Computed values

With MACE-MPA-0 (machine-learned potential), we obtain for H4SnNBr3 (R3, #146) a lowest optical phonon at the zone centre (negative if imaginary) of 41.36 cm⁻¹. Calculations on C18H10Cl2Sb2 (P21/c) with r2SCAN+D3(BJ) yield a mean electron effective mass of 1.79 m_e.